Calculated properties

Tiᵢ in titanium disilicide (space group Fddd, no. 70) (a < b < c) was studied in PBEsol + defect scattering theory (remark: not checked against measurements; a host atom left its site as it relaxed), where its average residual resistivity per at.% over crystal directions, dilute limit equals 24.5 μΩ cm per at.%.